{"formula": "SiMe3(NHSiMe3) adsorbed on Ru(0001), with a quarter layer of O in hcp hollows (2×2)", "case": "molecular adsorption, coverage 0.99 nm⁻²", "xc": "r²SCAN+rVV10", "net QTAIM charge of the adsorbate [e]": 0.13, "ΔΦ [eV]": -1.00}
{"formula": "SiC", "sg": "P63mc", "case": "B on C's site at the Si core of the basal 90° Shockley partial, 4H polytype, Burgers vector 1/3⟨1-100⟩, line along ⟨11-20⟩, glide plane (0001), core structure: glide set, with the single-period reconstruction, one defect per 12.3 Å of line", "xc": "DFT-r2SCAN", "remark": "not checked against measurements", "core-site defect level (+1/0) above bulk E_v [eV]": 1.15, "core-site defect level (0/-1) above bulk E_v [eV]": 1.21, "ε(0/-1) − E_VBM in the bulk [eV]": 0.35}
{"formula": "the gas-phase dissociative ionization e⁻ + SiH2(SMe) → SiH(SMe) + H⁺ + 2 e⁻", "xc": "PBE0-D3(BJ)//ωB97X-D3(BJ)", "remark": "not checked against measurements", "thermodynamic threshold (T = 0 K) [eV]": 15.92}
{"formula": "bare (10-10) face of AlN", "case": "F atom (bonded to Si; one of 2 alike) of intact adsorbed SiF4, θ = 1.08 nm⁻²", "xc": "r²SCAN on r²SCAN+rVV10 geometries", "remark": "at best metastable, as a reacted form is lower", "ground-state Bader charge of F [e]": -0.82}
{"formula": "acac overlayer on the mixed Co/Si termination of CoSi(100)", "case": "1.56 nm² cell, acac: acetylacetonate", "xc": "r²SCAN+rVV10//rev-vdW-DF2", "remark": "not checked against measurements; the energy of spin polarization is rev-vdW-DF2's; the slab's lower magnetic state isn't used", "mean formation energy per adsorbate at 5.1 per nm², referenced to CH4(g), H2O(g) and H2(g) [eV]": 5.66}
{"formula": "gas-phase dissociative ionization e⁻ + SbMe2 → SbMe⁺ + CH3 + 2 e⁻", "xc": "PBE0-D3(BJ)//ωB97X-D3(BJ)", "remark": "not checked against measurements", "thermodynamic threshold (T = 0 K) [eV]": 10.23}
{"formula": "Cu3Al", "sg": "Pmmn", "case": "Cl on Al's site, with the a axis shorter than b", "xc": "r²SCAN + defect scattering theory", "remark": "not checked against measurements", "isotropic average of the dilute-limit defect resistivity per at.% [μΩ cm per at.%]": 14.4, "dilute-limit defect resistivity per at.% for current along a [μΩ cm per at.%]": 11.6, "Δρ_0,b/c in the dilute limit [μΩ cm per at.%]": 16.2, "residual resistivity increase per at.% of defects along [001], dilute limit [μΩ cm per at.%]": 15.4}
{"formula": "alpha-quartz SiO2", "sg": "#154", "case": "(Vac_O + Vac_O) complex, charge -1, spin 1/2, about C2 symmetry, nucleus: O with 2 Si at 1.59 to 1.66 Å, 3.27 Å from the atom with the most spin, mean of 2 alike", "xc": "DFT-HSE06", "¹⁷O isotropic hyperfine coupling constant [MHz]": -15.9, "¹⁷O axial hyperfine parameter b with A∥ = a + 2b [MHz]": -1.13, "C_Q(¹⁷O) [MHz]": -5.54, "η": 0.12, "net unpaired spin inside the atomic Voronoi polyhedron [electrons]": 0.009, "s-projected spin magnetization within the atom's PAW sphere [electrons]": 0.002}
{"formula": "gaseous CoF2(NH2)", "case": "name: amidodifluorocobalt", "xc": "binary-encounter-Bethe (BEB) theory on Hartree-Fock orbitals with an ωB97M-V threshold", "remark": "not checked against measurements; Hartree-Fock's electronic state may differ from DFT's", "12 eV total electron ionisation (EI) cross-section [Å²]": 0.0753, "15 eV total electron ionisation (EI) cross-section [Å²]": 0.330, "20 eV total electron ionisation (EI) cross-section [Å²]": 1.23, "30 eV total electron ionisation (EI) cross-section [Å²]": 3.27, "50 eV total electron ionisation (EI) cross-section [Å²]": 5.50, "70 eV total electron ionisation (EI) cross-section [Å²]": 6.40}
{"formula": "the aqueous oxidation of the Si-Ge bond of Si(GeH3)F2-GeH3 (a cluster model of SiGe) by HO2⁻", "case": "3 further explicit waters, etchant at 1 mol/L, multistep oxidation", "xc": "B3LYP-D4/C-PCM", "remark": "this method missed its lab check; another path, with a much lower barrier, may be taken instead; ωB97M-V's barriers for Ge and SiGe are far above those from measured etch rates", "free energy rise between the two structures that determine the ωB97M-V barrier (25 °C) [kJ/mol]": 14.8}
{"formula": "polar o-phase HfO2 with Zr on 25% of cation sites, the dopants occupying neighbouring cation planes one after another, perpendicular to the Pca2_1 c axis", "case": "zero stress, Hf24Zr8O64 supercell, homogeneous polarization switching via the tetragonal phase", "xc": "DFT-PBEsol", "remark": "the same calculation in r2SCAN+rVV10 missed its lab check; real films switch at far lower fields", "forward intrinsic coercive field (maximum-slope estimate from the switching path) [MV/cm]": 16.3, "E_c,int from the path's maximum slope, backward direction [MV/cm]": 16.2}
{"formula": "PH3 adsorbed on Co(0001)", "xc": "detailed balance with unit sticking on r²SCAN+rVV10//rev-vdW-DF2", "remark": "the same calculation in rev-vdW-DF2 missed its lab check on binding energies; some starts fell apart, so it may be short-lived", "log10 of the desorption rate constant in s⁻¹ at 200 °C": 1.1, "log10 of the desorption rate constant in s⁻¹ at 300 °C": 3.5, "log10 of the desorption rate constant in s⁻¹ at 400 °C": 5.2}
{"formula": "gas-phase ligand-exchange reaction TiI4 + AlH3 → TiHI3 + AlH2I", "xc": "PBE0-D3(BJ)//ωB97X-D3(BJ)", "remark": "not checked against measurements", "ΔH of reaction at 298 K [kJ/mol]": 22.2}
{"formula": "a shorted capacitor of wurtzite Al0.75Sc0.25N (0001) between Si-ended CoSi2(111) electrodes", "case": "8 cation planes thick, ordered alloy with zigzag chains of the rarer cation, fluorite-type CoSi2 strained to fit the film, abrupt single-domain model", "xc": "HSE06 band edges on the r²SCAN+rVV10 line-up", "remark": "this method missed its lab check; an electrode reconstructed", "electron barrier height for polarization directed away from the interface [eV]": 1.77, "Φ_n (P pointing toward the interface) [eV]": 2.25, "depth of the valence-band maximum below the electrode Fermi level (P away from the interface) [eV]": 3.29, "p-type Schottky barrier with polarisation pointing towards the interface [eV]": 2.81}
{"formula": "isolated neutral Mn–Y diatomic system", "case": "lowest of the calculated electronic states", "xc": "scalar-relativistic r²SCAN", "gap from the lowest to the next electron configuration found with the atoms 2 Å apart [eV]": 0.39, "gap from the lowest to the next electron configuration found with the atoms 2.2 Å apart [eV]": 0.01}
{"formula": "beta-Si3N4", "case": "Os_Si defect, overall spin moment 0 μB when the defect charge is 0, 1 μB when it is -1", "xc": "HISS", "remark": "such values missed their lab check", "reorganisation energy λ for q = 0, starting at the q = -1 equilibrium geometry [eV]": 0.88, "Huang–Rhys factor S for relaxation in charge state 0 from the geometry of charge state -1": 20, "effective phonon frequency ħΩ for charge state 0 in the 0/-1 configuration coordinate diagram [meV]": 37, "reorganisation energy λ for q = -1, starting at the q = 0 equilibrium geometry [eV]": 0.87, "Huang–Rhys factor S for relaxation in charge state -1 from the geometry of charge state 0": 20, "effective phonon frequency ħΩ for charge state -1 in the 0/-1 configuration coordinate diagram [meV]": 36}
{"formula": "Σ37 (743)[-111] symmetric tilt grain boundary in CsCl-type RuAl", "xc": "DFT-r2SCAN", "remark": "may depend on the cell's size", "nearest-neighbour Al–Al spacing (minimum) [Å]": 2.62, "minimum Al-Ru distance [Å]": 2.42, "nearest-neighbour Ru–Ru spacing (minimum) [Å]": 2.50}
{"formula": "third transition state in the aqueous cleavage of the In-O bond of [In(OH)3-OSi(OH)3]⁻ (a cluster model of a silicate of In) by HF with H3O⁺", "case": "3 further explicit waters, etchant at 1 mol/L, its parts already together, a path on which the metal first binds the new group; at this point: In-O breaks", "xc": "B3LYP-D4/C-PCM", "In–O distance to the leaving group [Å]": 3.224, "magnitude of the imaginary vibrational frequency [cm⁻¹]": 58}
{"formula": "Ga2O3 in the amorphous state", "case": "O atom (bonded to 3 Ga at 1.87 to 1.91 Å) (the lower in coupling of 2 such), pristine, quenched model 4", "xc": "LAK on r²SCAN geometries", "remark": "such values missed their lab check; a learned potential made the glass", "C_Q(¹⁷O) [MHz]": 4.76}
{"formula": "zinc- and tantalum-codoped wurtzite AlN, with 16.7% and 8.33% of cation sites occupied, respectively", "case": "fully relaxed, single Al36Zn8Ta4N48 SQS, single domain", "xc": "r²SCAN+rVV10", "remark": "not checked against measurements", "elastic modulus C11 [GPa]": 349, "elastic modulus C12 [GPa]": 139, "elastic modulus C13 [GPa]": 113, "elastic modulus C33 [GPa]": 324, "elastic modulus C44 [GPa]": 100}
{"formula": "EtNH2 adsorbed on bare Si(100), with buckled dimers (p(2×2))", "case": "molecular adsorption, coverage 0.85 nm⁻²", "xc": "HSE06-D3//r²SCAN+rVV10", "remark": "the same calculation in r2SCAN+rVV10 missed its lab check", "adsorption energy E_ads (negative = exothermic) [eV]": -2.05}
{"formula": "the reaction CH3CH2CH2C* → CH3CH2CHC* + H* on Mo(110)", "xc": "harmonic transition-state theory on RPBE//rev-vdW-DF2", "log10 of the forward rate coefficient in s⁻¹ at 200 °C": 9.0, "log10 of the forward rate coefficient in s⁻¹ at 300 °C": 9.7, "log10 of the forward rate coefficient in s⁻¹ at 400 °C": 10.1, "log10 of the reverse rate coefficient in s⁻¹ per surface site at 300 °C, for unit coverages of the reacting species": 8.3}
{"formula": "amorphous Al2O3 with 7.2 OH per nm²", "case": "MoCl5 adsorbed on a full inhibitor layer of acetylacetone (enol) (bound by Hacac + OH* → C5H7O2* + H2O; 3.6 per nm²), less one molecule per cell,, 1.11 nm² cell", "xc": "optB88-vdW//r²SCAN+rVV10", "remark": "not checked against measurements; a better pose may have been missed; one patch of a glass that a learned potential made; the adsorbed precursor has a lower state, perhaps behind a barrier; the slab has a lower form", "adsorption energy of the intact molecule, negative when bound [eV]": -0.92}
{"formula": "the gas-phase dissociative electron attachment e⁻ + PCl2(SH) → PCl2⁻ + SH", "xc": "r²SCAN-D4//ωB97X-D3(BJ)", "remark": "not checked against measurements", "thermodynamic threshold (T = 0 K) [eV]": 1.12}